We ran r²SCAN with HSE06 band edges on strontium-site manganese in cubic perovskite strontium titanium oxide (remark: less sure for a partly filled d or f shell; the host's gap is unsure; this method missed its lab check) and found that its (2+/+) level relative to the valence band maximum is 1.42 eV, its (2+/+) level's depth below the conduction band minimum is 1.91 eV, its (+/0) level relative to the valence band maximum is 2.13 eV and its (+/0) level's depth below the conduction band minimum is 1.20 eV.
When germanium-site palladium in Ge4Se3S (P-1) (ordered alloy, host site 2i (neighbors: 1 × S, 2 × Se, ⟨d⟩ = 2.53 Å)) is calculated with r²SCAN+rVV10 with HSE06 band edges (remark: less sure for a partly filled d or f shell; a charge may not be stable), the (0/−) level relative to the valence band maximum is 0.55 eV, the (0/−) level's depth below the conduction band minimum is 0.90 eV, the (−/2−) level relative to the valence band maximum is 0.69 eV and the (−/2−) level's depth below the conduction band minimum is 0.77 eV.
When a pair made of gallium-site calcium and a gallium monovacancy in monoclinic gallia (4-fold O-coordinated Ga site (mean distance 1.84 Å) and 4-fold O-coordinated Ga site (mean distance 1.84 Å), total magnetic moment 3 μB for q = +3 and 4 μB for q = +2) is calculated with DFT (r2SCAN) (remark: it has rearranged away from the named sites; the same atoms are lower as another defect; the spin is unsure; one charge is never the lowest (negative U); one charge would lose its carrier to a band; this method missed its lab check), the (3+/2+) level relative to the valence band maximum is -0.55 eV and the (3+/2+) level's depth below the conduction band minimum is 3.57 eV.
When aluminum-site strontium in CuAu-ordered GaAlAs2 (ordered alloy) is calculated with DD-RSH-CAM (remark: a lower state may be missing; this method missed its lab check), the (0/−) level relative to the valence band maximum is 0.69 eV and the (0/−) level's depth below the conduction band minimum is 1.33 eV.
When W-site Pb in free-standing 2H-WSe2 single layer is calculated with hybrid DFT (HSE06) (remark: a charge is only barely stable; such values missed their lab check), the (−/2−) level relative to the valence band maximum is 1.94 eV, the (−/2−) level's depth below the conduction band minimum is 0.14 eV and the (-1/-2) transition level referenced to vacuum is -3.54 eV.
We ran hybrid DFT (HSE06) on interstitial O in amorphous In-Ga-Zn oxide (In:Ga:Zn = 4:1:1) (at a site where it rests at charge 0 as a peroxide ion, with O bonded to In at 2.15 Å, In at 2.37 Å, and O bonded to In at 2.15 Å, In at 2.28 Å, In at 2.38 Å) (remark: a learned potential made the glass; not checked against measurements, and a related check on crystals missed; one site in one model; includes a lasting rearrangement of the glass) and found that its (0/2−) level relative to the valence band maximum is 1.38 eV.
We ran r²SCAN+rVV10 with HSE06 band edges on a titanium interstitial in stibnite antimony(III) sulfide (remark: a lower state may be missing; less sure for a partly filled d or f shell; the guest may have taken a host atom's site) and found that its (3+/0) level relative to the valence band maximum is 1.13 eV and its (3+/0) level's depth below the conduction band minimum is 0.69 eV.
When a titanium monovacancy in rutile (titanium(IV) oxide) (total spin moment of 2 μB in the 0 charge state and 1 μB in the -1 charge state) is calculated with hybrid DFT (HSE06) (remark: one charge is never the lowest (negative U); depends on the cell's size), the (0/−) level relative to the valence band maximum is 1.42 eV and the (0/−) level's depth below the conduction band minimum is 2.00 eV.